Calculated properties

| crystal | space group | system | theory | remark | result |
|---|---|---|---|---|---|
| SiH₂F(ads) → SiHF(ads) + H(ads) on NiSi(010) (Ni/Si termination, b < a < c) | - | - | rev-vdW-DF2 | the saddle has no imaginary mode on a rigid slab; the barrier may be too low, as DFT didn't follow the whole path | silicon-hydrogen distance in the activated complex (bond being broken) 2.86 Å; net adsorbate charge at the transition state from Bader analysis -0.78 e; ZPE difference between transition state and initial state 0.02 eV |
| gas-phase proton-transfer reaction Ta(CH₃)₃Cl₂ + PH₃ → Ta(CH₃)₂(PH₂)Cl₂ + CH₄ | - | - | ωB97M-V//ωB97X-D3(BJ) | this method missed its lab check on activation energies | enthalpy barrier at 298 K with respect to the free reactants on the singlet potential energy surface 99.4 kJ mol⁻¹ |
| O vacancy in the interfacial region of orthorhombic HfO₂(100) on amorphous Al₂O₃ | - | 0.8 Å into orthorhombic HfO₂ from interface 1, site bonded to 1 Al + 2 Hf | HSE06 | one site in one model | total spin magnetization in charge state -2 0.00 μ_B; min. Al-Hf distance across vacancy (charge state -2) 2.88 Å |
| hydroxylated wurtzite ZnO(0001) (5.6 bridging OH/nm²) | - | C atom (bonded to O and Mo, and to O of the surface) of intact adsorbed Mo(CO)6, at a coverage of 0.92/nm² | HSE06 ΔSCF on r2SCAN+rVV10 geometries | its lab check passed, but had no case like this; the slab has an unscreened polarization field; the slab's own field lowers the top's lines by roughly 0.2 eV against the substrate's; a bond of the surface opens; less sure, as electrons probably drifted into a level that the hole pulls down | C 1s BE (vs. E_vac of the adsorbate-free surface, one-point calibration to experiment) 289.93 eV |
| alpha-gallium mononitride | - | iron substitutional on gallium next to a native nitrogen interstitial, charge +1, spin 5/2, about C1 symmetry, nucleus: N with 1 N at 1.25 Å, 2 Ga at 2.01 to 2.09 Å and 1 Fe at 2.03 Å, part of the defect, 2.03 Å from the atom with the most spin | r2SCAN on HSE06 geometries | a state with opposed spins is lower; not HSE06's ground state; in a test radical the isotropic part was over 25% off the all-electron value | a_iso(¹⁴N) 3.91 MHz; axial part b of the ¹⁴N hyperfine interaction (A∥ = a_iso + 2b) 3.37 MHz |
| bimolecular gas-phase abstraction step OH + Pt(CH₃)₂(CO)₂ → H₂O + Pt(CH₂)(CH₃)(CO)₂ | - | - | r2SCAN-D4//ωB97X-D3(BJ) | the same calculation in ωB97M-V missed its lab check on activation energies | enthalpy barrier at 298 K with respect to the free reactants on the doublet potential energy surface -25.3 kJ mol⁻¹ |
| alpha-quartz germanium(IV) oxide | P3₁21, No. 152 | hafnium substitutional on germanium next to an oxygen vacancy, charge +1, spin 1/2, about C1 symmetry, nucleus: O with 2 Ge at 1.73 to 1.77 Å, 1.77 Å from the atom with the most spin | HSE06 | this charge is never the stable one | Fermi contact hyperfine coupling a_iso of ¹⁷O -105 MHz; anisotropic part b of the ¹⁷O hyperfine interaction (A∥ = a_iso + 2b) -12.0 MHz; ¹⁷O quadrupole coupling constant -8.00 MHz; EFG asymmetry parameter η 0.43; atomic spin population (Voronoi partitioning) 0.080 electrons; l = 0 projected spin population in the atom's PAW sphere 0.012 electrons |
| a-SiO₂ on a-InGaZnO₄ (model 2) | - | Si atom (bonded to 1 F at 1.58 Å and 3 O at 1.62 to 1.64 Å; bonded to the added F; 0.9 Å into the amorphous SiO2 from the interface) at an O vacancy with added 2 F (charge 0; at the interface) in a stack | HSE06 ΔSCF | atoms' shifts narrowly missed their lab check; one small model of the interface; the frozen core made Si's shifts 12% too large in test molecules | Si 2p CLS vs. mean BE inside defect-free a-SiO₂ 0.41 eV |